rhombohedral IrPTe (R3)
functional: HSE06
net magnetic moment μ: 0.0 Bohr magnetons per atom

orthorhombic AlSi3C3N (Pmm2)
functional: HSE06
net magnetic moment μ: 0.0 Bohr magnetons per atom

tetragonal La3Ti2Ge4N11 (P4bm)
functional: HSE06
net magnetic moment μ: 0.0 Bohr magnetons per atom

ScSbSe3 (R3m)
functional: r2SCAN+rVV10
net magnetic moment μ: 0.0 Bohr magnetons per atom

orthorhombic Pb5Bi3 (Cmmm)
functional: r2SCAN+rVV10
net magnetic moment μ: 0.0 Bohr magnetons per atom

monoclinic ZnAl6Si2 (C2/m)
functional: r2SCAN+rVV10
net magnetic moment μ: 0.0 Bohr magnetons per atom

triclinic K6NaGeVO8 (P-1)
functional: HSE06
net magnetic moment μ: 0.0 Bohr magnetons per atom

tetragonal CaAg2O4 (I41/a)
functional: r2SCAN
net magnetic moment μ: 0.0 Bohr magnetons per atom

tetragonal Hf7SnO16 (I-4m2)
functional: PBEsol
net magnetic moment μ: 0.0 Bohr magnetons per atom

cubic MnCu4Sn (F-43m)
functional: r2SCAN
net magnetic moment μ: 0.0 Bohr magnetons per atom

monoclinic TiSi2O6 (C2)
functional: r2SCAN
net magnetic moment μ: 0.0 Bohr magnetons per atom

cubic Sc4Tc3Ni (Im-3m)
functional: r2SCAN
net magnetic moment μ: 0.0 Bohr magnetons per atom